Calculated properties

- amorphous InGaZnO4, O atom (neighbours Ga at 1.86 Å (which has 4 O), Ga at 1.90 Å (4 O), Ga at 2.00 Å (5 O)), defect-free, quenched sample 4, 1 eV broadening, energy scale calibrated to ZnO's measured peak: LAK with a full core hole on r2SCAN geometries (remark: not checked against measurements; a learned potential made the glass) O K-edge XANES peak height (absolute cross section, peak 1 of 2) 1.17 Mb, oxygen K-edge photoabsorption cross section at peak 2 of 2 0.83 Mb